Calculated properties

Crystal & Case & Method & Remark & per-bond log10 TST rate (rate in s⁻¹) for 1 M etchant at T = 80 °C & per-bond log10 TST rate (rate in s⁻¹) for 1 M etchant at T = 160 °C \\
\hline
Si-O scission by H$_3$PO$_4$(aq) in Si(OH)$_3$-OHf(OH)$_3$ (Hf silicate cluster) & 3 additional explicit water molecules, 1 M etchant, associative mechanism & PBE0-D3(BJ)/SMD//B3LYP-D4 & this method missed its lab check; the change with temperature is unreliable; the metal has fewer neighbors than in many solids, so may react far more easily than its film; the metal may hold too few waters; forms with a further bridge, which can be much lower, were left out & 2.6 & 4.7 \\